DFT results

We ran r2SCAN+rVV10 on one Ru atom on free-standing monolayer 1T-HfS2 with one S vacancy in the upper face (where it lands from above) (remark: this method missed its lab check) and found that its vertical displacement from the sheet midplane, upward positive is 1.80 Å.
When an F atom (bonded to Hf, and to Mo of the surface; one of 3 alike) of intact adsorbed HfF4 on bare Mo(110) surface (adsorbed at a surface density of 0.89 × 10¹⁴ per cm²) is calculated with RPBE ΔSCF on r2SCAN+rVV10 geometries (remark: its lab check passed, but had no case like this), the F 1s XPS peak position on a Fermi-referenced binding-energy scale calibrated with one measured line is 684.70 eV.
When gaseous Ti(SH)⁻ (triplet, anion of: (sulfanyl)titanium) is calculated with r2SCAN-D4//ωB97X-D3(BJ) (remark: the singlet is spin-contaminated, so the true gap is probably about twice this), the singlet–triplet electronic energy gap (ES − ET) is 0.48 eV.
When an O atom (bonded to 2 Si at 1.69 Å and 1 Zr at 2.37 Å; 0.5 Å into the amorphous SiO2 from the interface) in a stack of (001)-oriented monoclinic ZrO2 on amorphous SiO2 is calculated with r2SCAN ΔSCF on HSE06 geometries (remark: atoms' shifts narrowly missed their lab check; one small model of the interface; includes this model's interface dipole), the O 1s core-electron binding energy (CEBE) minus its mean inside the monoclinic ZrO2 is 2.24 eV.
When the reaction MoOCl4 → MoOCl3* + Cl* on bare a-Al2O3 (cell footprint 1.11 nm², gas pressure set to 10 Pa) is calculated with transition-state theory on optB88-vdW//r2SCAN+rVV10 (remark: r2SCAN+rVV10 missed its lab check on sticking probabilities; one patch of a glass that a learned potential made), the lg(k_rev/s⁻¹), T = 250 °C is -2.4 and the log10 γ (γ = reaction probability per collision) at 250 °C is 0.0.
When aqueous Ge–Ge hydrolysis of the germanium model cluster GeF3–GeH3 (in neat water with 3 additional explicit waters, associative route) is calculated with LC-ωPBE-D3(BJ)/SMD//B3LYP-D4 (remark: this method missed its lab check; ωB97M-V's barriers for Ge and SiGe are far above those from measured etch rates), the Gibbs energy of activation at 25 °C taken as the largest increase from the reactants or any preceding minimum is 198.1 kJ/mol and the log10 of the per-bond transition state theory rate in s⁻¹ at 25 °C in pure H2O is -21.9.
When interstitial N at the coincidence interface of C54 TiSi2(001) with bcc Ta(110) (1.18 nm² of interface per impurity atom, 6:15 surface cell coincidence, in-plane misorientation 10.7°, Ta slab strained by 1.6% and 0.2%, a axis shortest and c axis longest) is calculated with RPBE (remark: the same calculation in r2SCAN missed its lab check; an idealized interface, with no sites tried inside the Ta; the conductor would break within itself first), the solute-induced change in the work of separation per solute atom in the Rice-Wang model, solute on the TiSi2 side after fracture (negative = embrittling) is 0.62 eV.
We ran r2SCAN+rVV10 on the reaction O-H* + Ru(tmm)(CO)3 → O-Ru(CO)3(tmm·H)* (Ru(tmm)(CO)3 = tricarbonyl(trimethylenemethane)ruthenium) on hydroxylated monoclinic ZrO2(-111), with 4.5 bridging OH per nm² (1.33 nm² cell) and found that its d_H-C (new bond, product state) is 1.08 Å and its d_Ru-O (new bond, product state) is 2.05 Å.
When gaseous SeH(NHMe) (name: hydrido(methylamido)selenium) is calculated with ωB97X-D3(BJ), the zero-point energy EZP is 1.712 eV, the harmonic frequency of the softest vibrational mode is 228 cm^-1 and the highest harmonic vibrational frequency is 3593 cm^-1.
When Si2 W1 (space group I4/mmm) is calculated with PBEsol on rescaled r2SCAN geometries (remark: not checked against measurements), the bulk ballistic G/A along [110] (T = 300 K) is 0.138 ×10¹⁵ S/m².
We ran r2SCAN+rVV10 on scandium-doped wurtzite GaN (50% of cation sites) ((0001) film, εxx = εyy = +2%, single SQS cell (Ga24Sc24N48), single ferroelectric domain) (remark: this method missed its lab check) and found that its effective piezoelectric coefficient d33,f of a clamped film along the film normal is 29.92 pm/V.
When Sb replacing Al (Sb(Al)) in α-AlF3 is calculated with DD-RSH-CAM (remark: the host's gap may be too wide), the E(2+/0) - E_VBM is 7.64 eV, the E_CBM - E(2+/0) is 7.88 eV, the E(0/2-) - E_VBM is 12.36 eV, the E_CBM - E(0/2-) is 3.15 eV, the E(2-/3-) - E_VBM is 13.81 eV and the E_CBM - E(2-/3-) is 1.71 eV.
When interstitial Cu in a-SiCN:H with 21 at.% H (average of the lowest-energy sites of the cells) is calculated with HSE06 on r2SCAN geometries (remark: not checked against measurements; the glass is a bond-switching model; charge or spin leaves the guest in some cells; the guest binds to a flaw of the glass in some cells), the E(1+/0) - E_VBM is 1.87 eV.
We ran RPBE on Ir (fcc) sigma-7 (321)[-111] symmetric tilt grain boundary with B solute (solute coverage of one atom per 0.83 nm²) (remark: only its sign in r2SCAN was checked against measurements) and found that its Rice-Wang strengthening energy per solute atom (positive = strengthening, negative = embrittling), solute left at its as-cleaved site is 0.03 eV.
We ran ωB97M-V//ωB97X-D3(BJ) on the gas-phase dissociative ionization e⁻ + MoCp(OH) → MoCp⁺ + OH + 2 e⁻ (remark: not checked against measurements) and found that its thermochemical onset at 0 K is 11.09 eV.
When adsorbed NH2 + adsorbed O → adsorbed NH + adsorbed OH on Si-terminated NbSi2(10-12) is calculated with rev-vdW-DF2 (remark: this method missed its lab check; the surface itself rearranges; the barrier may be too low, as DFT didn't follow the whole path), the ETS − EIS, with the reactants adsorbed separately as the initial state is 1.21 eV.
When the gas-phase dissociative electron attachment e⁻ + Hdmae → (CH3)2NCH2CH2⁻ + OH (parent molecule: 2-dimethylaminoethanol) is calculated with CCSD(T)//ωB97X-D3(BJ) (remark: not checked against measurements), the thermochemical onset at 0 K is 3.81 eV.
We ran scalar-relativistic CCSD(T) on an isolated pair of neutral Cr and Mo atoms (lowest electronic state found, spin-unrestricted) (remark: less sure, as one determinant describes the pair poorly; unlike r2SCAN's) and found that its twice the total spin projection (2S_z) at 0.5 Å is 2.
We ran rev-vdW-DF2//r2SCAN+rVV10 on the reaction [C4H9O3P]H* + Hf(NMe2)4 → [C4H9O3P]Hf(NMe2)3* + HNMe2 (Hf(NMe2)4 = tetrakis(dimethylamido)hafnium) at a full inhibitor layer of butylphosphonic acid (bound by BuPO3H2 → PC4H10O3* + ½ H2; 5.6 per nm²) on bare TiN(100) surface (slab cell with a surface area of 1.78 nm²) (remark: not checked against measurements; from a constrained structure, not a true saddle) and found that its ΔE‡ relative to the separated reactants is 6.56 eV.
When the Al vacancy (V(Al)) in Al5 Mo1 (space group R-3c) is calculated with RPBE (remark: the same calculation in r2SCAN missed its lab check on diffusion in compounds), the migration barrier perpendicular to the c axis is 0.45 eV, the Ea for diffusion in the a–b plane, formation energy included, stoichiometric material at 300 °C is 1.23 eV, the migration barrier along c is 0.60 eV and the Ea of diffusion along [001], formation energy included, stoichiometric material at 300 °C is 1.38 eV.
We ran r2SCAN with semicore states on an O atom (bonded to 2 Ga and 1 Zn at 1.86 to 2.01 Å) in amorphous InGaZnO_x (In/Ga/Zn molar ratio 1/1/2) (quenched structure 3, no defects) (remark: such values missed their lab check; a learned potential made the glass) and found that its NQCC C_Q for ¹⁷O is 4.65 MHz.
When the HF2⁻ pathway for Si–O cleavage of the SiO_xN_y model cluster SiF3-OSi(NH2)3 in water (3 additional explicit waters, etchant concentration 1 mol/L, associative mechanism, alternative to the lowest-energy path located) is calculated with ωB97M-V/SMD//B3LYP-D4 (remark: this method missed its lab check; rough, as a constrained structure stands in for a saddle), the Gibbs energy of activation at 25 °C taken as the largest increase from the reactants or any preceding minimum is 64.3 kJ/mol.
We ran HISS on V_O defect in the interface region of a-HfO2 on a-Al2O3 (at a depth of 1.9 Å in amorphous Al2O3 from interface 2, with 3 Al and 1 Hf nearest neighbors, EF = E_VBM of a-HfO2, relative to molecular O2) (remark: one site in one model; a nearby site is lower; a lower state of another sort isn't counted; not converged with the cell's size; a lower structure may be missing; not checked against measurements) and found that its formation energy (q = +2) is -2.24 eV.
We ran DFT-r2SCAN on Cl on the Si site at the (101) twin boundary in C54 TiSi2 (most stable site, one solute atom per 0.80 nm², with a the shortest axis and c the longest) and found that its solute-to-nearest-Ti distance for the Cl solute is 2.47 Å, its solute-to-nearest-Si distance for the Cl solute is 2.74 Å, its net Bader charge of the Cl solute is -0.85 e and its Cl solute Voronoi volume is 14.6 Å^3.